Calculated properties

| formula | symmetry | case | theory | result |
|---|---|---|---|---|
| Cu4Ti3O8 | P2/c | - | r²SCAN | theoretical density 4.85 g/cm^3; energy relative to competing phases 36 meV per atom; crystal binding energy relative to isolated atoms 5.66 eV/atom |
| PdGa2Se4 | P21/c | - | r2SCAN+rVV10 | theoretical density 5.43 g/cm^3; energy relative to competing phases 11 meV per atom; crystal binding energy relative to isolated atoms 3.64 eV/atom |
| AlGe3N5 | C2/m | - | r²SCAN | theoretical density 4.89 g/cm^3; energy relative to competing phases 51 meV per atom; crystal binding energy relative to isolated atoms 4.79 eV/atom |
| AlInAg2O4 | P3 | - | r²SCAN | theoretical density 6.79 g/cm^3; energy relative to competing phases 55 meV per atom; crystal binding energy relative to isolated atoms 4.54 eV/atom; DOS at EF 0.10 per eV per atom |
| NbSn3Te5 | Amm2 | - | r2SCAN+rVV10 | theoretical density 6.59 g/cm^3; energy relative to competing phases 19 meV per atom; crystal binding energy relative to isolated atoms 3.65 eV/atom; DOS at EF 0.27 per eV per atom |
| RhLa2Se | R-3m | - | r²SCAN | theoretical density 6.85 g/cm^3; DOS at EF 0.63 per eV per atom |
| Rh2Si2Se | P2_1/m | - | r2SCAN+rVV10 | theoretical density 6.81 g/cm^3; energy relative to competing phases 64 meV per atom; crystal binding energy relative to isolated atoms 5.48 eV/atom; DOS at EF 0.40 per eV per atom |
| Au2O | Pn-3m | NSP calculation | r2SCAN+rVV10 | theoretical density 13.10 g/cm^3; crystal binding energy relative to isolated atoms 3.41 eV/atom |